single Ar atom inserted into amorphous WSi2, in one cell, at the highest saddle of the easiest endless path, with nearby atoms Si 2.39, W 2.39, Si 2.80 Å away, without zero-point energy; r2SCAN (remark: not checked against measurements; a site's energy may be too low, if the glass itself settled; a cell of the glass isn't fully settled; the settled glass's own saddles weren't calculated, which makes the barrier unsure; a most stable site has a host atom moved to another place, and a lower one may have been missed; the chain of hops may not join up in DFT; for H in metallic glasses such barriers are mostly above the measured ones; a learned potential made the glass); diffusion energy barrier: 5.39 eV